First-principles data

| Formula | Space group | Case | Theory | Remark | Apparent carrier density from the size of the mean Hall coefficient at 295 K [×10²² cm⁻³] | Hall mobility at 295 K per nm of mean free path [cm²/(V s)] |
|---|---|---|---|---|---|---|
| Zr9Ni11 | I4/m | structure optimized with r2SCAN | HSE06 + Boltzmann transport with a constant mean free path | the same calculation in r2SCAN missed its lab check | 0.799 | 2.73 |
| B2 RuGa | Pm-3m | structure optimized with r2SCAN | LAK + Boltzmann transport with a constant mean free path | the same calculation in r2SCAN missed its lab check | 4.14 | 2.57 |
| LiPtGa2 | Fm-3m | structure optimized with r2SCAN | HSE06 + Boltzmann transport with a constant mean free path | the same calculation in r2SCAN missed its lab check | 2.55 | 2.25 |
| Hf3Ni4Ge4 | Immm | structure optimized with r2SCAN, axes chosen so that c > b > a | HSE06 + Boltzmann transport with a constant mean free path | the same calculation in r2SCAN missed its lab check; so anisotropic that a polycrystal's value can lie far from the mean | 0.813 | 2.22 |